When the (001) face of BaCu₂HfSe₄ [#23] (t_film = 4.2 Å) is calculated with HSE06, the mean nearest-neighbour (NN) spacing is 2.476 angstrom, the slab thickness between the outermost nuclei is 2.794 angstrom and the separation of the closest pair of atoms is 2.326 angstrom.
When a neutral cadmium vacancy in a sheet of CdI₂ (supercell of 36 atoms) is calculated with HSE06, the CBM depth below vacuum is 6.81 eV.
When Ti₄Fe₅Ga [#123] is calculated with PET-OMat-S (machine-learned potential), the E_f is -0.38 eV atom⁻¹.
When Ti₂TaRu₆Al₃ [#164] is calculated with PET-OMat-S (machine-learned potential), the bulk modulus B0 is 212 GPa.
We ran vdW-DF on the (110) face of HgTl [#221] (t_film = 5.3 Å) and found that its N(E) within ~0.2 eV of EF is 0.715 states/eV per atom.
When WMo₂Ga [#131] is calculated with PET-OMAD-S (machine-learned potential), the E_f is -0.11 eV atom⁻¹.
When neutral interstitial hafnium in HfTi₃N [#31] (supercell of 30 atoms) is calculated with r²SCAN, the N(E) within ~0.4 eV of EF is 0.716 states/eV per atom.
We ran r²SCAN on Ti₂Pt₂Co₃Cu [#6] and found that its calculated density is 11.44 g/cc, its mean nearest-neighbour (NN) spacing is 2.527 angstrom, its lattice constant a is 4.678 angstrom, its b lattice parameter is 4.308 angstrom, its lattice constant c is 5.234 angstrom and its angle between the a and c axes of the conventional cell is 91.46 °.
We ran HSEsol on a 2D slab of ordered HfS₁.₅Se₀.₅ [#164] (1L) and found that its calculated minimum direct band gap is 1.587 eV.
We ran HISS+SOC on Ag3I2ClBr6 [C2/m] (remark: doubtful: it includes the strain energy of another functional's geometry) and found that its energy of mixing ΔE_mix (reference states: AgIBr₂ and AgClBr₂, both in space group C2/m) is 2.867 meV per atom.
When the (112̄0) face of CoCu [#166] (t_film = 5.0 Å) is calculated with HSE06, the work function φ is 4.31 eV.
When Y₁₅PbN₁₆ [#229] is calculated with LDA, the calculated ε(lowest unoccupied) − ε(highest occupied) is 0.000 eV.